formula, system, theory, remark, result
SnS on MoSe2, -, r2SCAN+rVV10, -, binding energy per unit area 19.64 meV Å⁻²; separation between the two sheets 3.367 Å; potential step due to the interface dipole -0.076 eV
crystalline HfN on amorphous ZrO2, -, r2SCAN with HSE06 band edges, a learned potential made the glass; doubtful, φBp 4.312 eV
I4/mmm Sm2O2Te(102) on P-3m1 Ge2As2Te5(0001), -, r2SCAN+rVV10, -, work of separation 0.45 J m-2; shortest nearest-neighbor distance across the interface 3.40 Å; interface dipole potential step ΔV -0.58 eV
film of Ba2TiO4(10-1) on ferroelectric orthorhombic ZrO2(110), -, r2SCAN+rVV10 with HSE06 band edges, -, VBO (Ba2TiO4 − ZrO2) 0.21 eV; CBO (Ba2TiO4 − ZrO2) 0.47 eV
film of Si0.5Ta0.5O1.93N0.21 on 4H-SiC, -, r2SCAN, a learned potential made the glass, density ρ of the insulating film 4.773 g/cm^3; high-frequency dielectric constant of the insulator 3.144
film of AlInP2(001) [zincblende (100)] on SrS2(112), -, r2SCAN+rVV10 with HSE06 band edges, -, VBO (AlInP2 − SrS2) -0.10 eV; CBO (AlInP2 − SrS2) -0.29 eV
CuAlS2(101) grown on BaSrTi2O6(100) [perovskite (110)], -, r2SCAN+rVV10, -, work of separation 1.46 J m-2; shortest nearest-neighbor distance across the interface 1.76 Å; interface dipole potential step ΔV 1.76 eV
"In0.375Ga0.625As0.5625Sb0.4375/InSb0.1875As0.8125 heterojunction, (001) orientation, at the in-plane lattice constant of InAs0.8125P0.1875", -, HSE06 + SOC, -, CBO (InSb0.1875As0.8125 − In0.375Ga0.625As0.5625Sb0.4375) -0.316 eV; VBO (In0.375Ga0.625As0.5625Sb0.4375 − InSb0.1875As0.8125) 0.100 eV; computed bandgap of In0.375Ga0.625As0.5625Sb0.4375 0.329 eV; computed bandgap of InSb0.1875As0.8125 0.112 eV
monolayer PdS2 stacked on monolayer PtTe2, -, r2SCAN+rVV10, -, binding energy per unit area 15.97 meV Å⁻²; separation between the two sheets 3.367 Å; potential step due to the interface dipole -0.002 eV
MnTe(11-20) grown on CaCN2(11-20), -, r2SCAN+rVV10, -, work of separation 0.52 J m-2; shortest nearest-neighbor distance across the interface 2.11 Å; interface dipole potential step ΔV 1.98 eV
YPt3/Si(100), -, r2SCAN, -, interfacial energy γ -0.78 J m-2
"substitutional As at the SiO2/Si(001) interface, Si site, dimer model", 1.69×10¹⁴ atoms/cm², r2SCAN, an idealized interface; this method failed its lab check, segregation energy from bulk Si -0.10 eV